| crystal | symmetry | functional | density of states at the Fermi level [per eV per atom] |
|---|---|---|---|
| intermetallic ZrZn2Al5 | No. 139 | r²SCAN | 0.41 |
| intermetallic BaPt4Bi12 | No. 204 | r2SCAN+rVV10 | 0.52 |
| indium tin selenide (InSnSe2) | No. 107 | r2SCAN+rVV10 | 0.29 |
| intermetallic CrRhIr6 | No. 123 | r²SCAN | 0.80 |
| intermetallic Cu2Zn7 | No. 162 | r²SCAN | 0.24 |
| iridium platinum germanide (Ir3PtGe4) | No. 6 | r²SCAN | 0.32 |
| Sr2AgSn2 | C2/m | r²SCAN | 0.37 |
| CaCo2GeC | Cmcm | r²SCAN | 0.45 |
| scandium manganese boride (ScMnB4) | No. 55 | r²SCAN | 0.25 |
| ZrAg2Zn9 | R-3m | r²SCAN | 0.35 |
| intermetallic Y6Ru2Al | No. 71 | r²SCAN | 0.86 |
| Y2RuGa4Ge2 | I4/mmm | r²SCAN | 0.38 |
| intermetallic VWCrRh9 | No. 160 | r²SCAN | 0.71 |
| intermetallic ScFeRh2 | No. 123 | r²SCAN | 0.39 |
| gold tin phosphide (Au2SnP2) | No. 63 | r²SCAN | 0.34 |
| gold antimonide (AuSb2) | No. 63 | r2SCAN+rVV10 | 0.42 |